Computed values

We ran LDA on Mg<sub>3</sub>ZnSe<sub>2</sub>Te<sub>2</sub> in Pmm2 (remark: doubtful) and found that its hole effective mass m<sub>h</sub>* harmonically averaged over directions is 0.356 m_e.

When NaCuMnTe<sub>2</sub> in P3m1 is calculated with SCAN, the hole effective mass m<sub>h</sub>* harmonically averaged over directions is 0.302 m_e and the largest local magnetic moment (spin contribution) is 4.271 Bohr magnetons.

When Ti<sub>4</sub>ZnGaN<sub>2</sub> in P-3m1 (2:2 superlattice) is calculated with r2SCAN, the heat of formation is -1.3 eV/atom.

We ran PBEsol on CsTmO<sub>2</sub> in R-3m and found that its magnetization M is 0.5 μB per atom.